Computed values

gaseous RuH(PF3)3, name: hydridotris(trifluorophosphine)ruthenium by binary-encounter-Bethe (BEB) theory on G0W0 levels//ωB97X-D3(BJ) (remark: not checked against measurements) → k_ion (Maxwellian electrons, kBT = 2 eV) 4.4e-16 m³/s, k_ion (Maxwellian electrons, kBT = 3 eV) 3.3e-15 m³/s, k_ion (Maxwellian electrons, kBT = 5 eV) 2.2e-14 m³/s, k_ion (Maxwellian electrons, kBT = 10 eV) 1.3e-13 m³/s
Rh(MeCp) adsorbed on Rh(100) by optB88-vdW//rev-vdW-DF2 (remark: the same calculation in rev-vdW-DF2 missed its lab check; a ligand is bound by another atom than usual; an adsorbate's ring lies on the surface, and has nearly left its metal) → formation energy with Rh(s), CH₄(g) and H₂(g) as reference states 4.63 eV
baddeleyite-type HfO₂, Si_Hf-Si_Hf complex, net spin 0 μB at charge -2 and 1 μB at charge -3, in a metastable form at charge -2 by DD-r2SCAN (remark: a lower electronic state was found; one charge is never the lowest (negative U); the pair isn't bound at some charges; such values missed their lab check) → E_abs for electron photoemission to the conduction band from q = -3 (vertical) 2.97 eV
clean (1̄11) surface of monoclinic ZrO₂, ordered monolayer of the sulfonic acid C10H5F17O3S (R-SO3H → RSO3* + H*, R = 1H,1H,2H,2H-perfluorodecyl, H* on a surface anion), 2.25 molecules per nm², 1 per cell by BEEF-vdW on rev-vdW-DF2 geometries (remark: not checked against measurements) → reaction energy per molecule relative to the uncoated surface and gas-phase molecules (negative = favorable) -3.29 eV